Simulation summary

formula	space group	theory	remark	formation energy per atom [eV per atom]
ordered Mg0.5Zn0.5In	R-3m	HSE06 hybrid DFT	-	0.00
ordered In0.5Ga0.5Sb	P-4m2	HSE06 hybrid DFT	doubtful: it includes the strain energy of another functional's geometry	0.03
Ag2Al5Cu2Rh	Cm	PET-OMat-S (machine-learned potential)	-	-0.29
Cd2NiO3	P-3m1	DFT (PBEsol)	-	-0.87